DFT results

scalar-relativistic r2SCAN predicts that the P + Au system (two neutral atoms in free space) (most stable electronic state found, plus sign indicates excess positive charge on the Au side) has a dipole moment (1.2 Å apart) of 0.33 D, a dipole moment (1.3 Å apart) of 0.71 D, a dipole moment (1.4 Å apart) of 0.99 D, a dipole moment (1.5 Å apart) of 1.21 D, a dipole moment (1.6 Å apart) of 1.37 D and a dipole moment (1.8 Å apart) of 1.55 D.
ωB97M-V without VV10//ωB97X-D3(BJ) gives gaseous TaHF3 (name: trifluorohydridotantalum) a dipole moment of 0.74 D.
ωB97M-V without VV10//ωB97X-D3(BJ) gives gaseous GaMe2(NC4H8) (name: dimethyl(pyrrolidino)gallium) a dipole moment of 0.15 D.
ωB97M-V without VV10//ωB97X-D3(BJ) predicts that gaseous VO(NH2) (name: amidooxovanadium) has a dipole moment of 3.83 D.
ωB97X-D3(BJ) gives gaseous Ir(C2H4)(acac) (acac: acetylacetonate) a dipole moment of 2.60 D.
PBE0-D3(BJ) gives gaseous TiF(OH)3 a dipole moment of 3.50 D, a HOMO energy of -9.60 eV, a calculated HOMO-LUMO gap of 8.08 eV, a zero-point energy of 107.5 kJ/mol, a standard entropy at 298 K of 358 J/(mol K) and a harmonic wavenumber of the strongest infrared band of 787 cm-1.
ωB97M-V without VV10//ωB97X-D3(BJ) gives gaseous TaO(OMe) (name: methoxooxotantalum) (remark: spin-contaminated) a dipole moment of 2.79 D.
ωB97M-V without VV10//ωB97X-D3(BJ) gives gaseous NO2 (name: nitrogen dioxide) a dipole moment of 0.37 D.
PBE0-D3(BJ) predicts that gaseous [Pb(OH)2]2 has a dipole moment of 3.32 D, a HOMO energy of -7.24 eV, a calculated HOMO-LUMO gap of 5.85 eV, a zero-point energy of 140.8 kJ/mol, a standard entropy at 298 K of 437 J/(mol K) and a harmonic wavenumber of the strongest infrared band of 456 cm-1.
ωB97X-D3(BJ) gives gaseous GeH3CH3 a dipole moment of 0.73 D.
scalar-relativistic r2SCAN predicts that the Sc + Zn system (two neutral atoms in free space) (most stable electronic state found, plus sign indicates excess positive charge on the Zn side) has a dipole moment (0.2 Å apart) of 1.14 D, a dipole moment (0.25 Å apart) of 1.06 D, a dipole moment (0.3 Å apart) of -1.10 D, a dipole moment (0.35 Å apart) of -1.95 D, a dipole moment (0.4 Å apart) of -3.76 D and a dipole moment (0.45 Å apart) of -2.33 D.
PBE0-D3(BJ) gives gaseous Rh(C5Me5)(chd) (chd: 1,3-cyclohexadiene) a dipole moment of 1.39 D, a HOMO energy of -5.11 eV, a calculated HOMO-LUMO gap of 4.80 eV, a zero-point energy of 912.3 kJ/mol, a standard entropy at 298 K of 577 J/(mol K) and a harmonic wavenumber of the strongest infrared band of 3036 cm-1.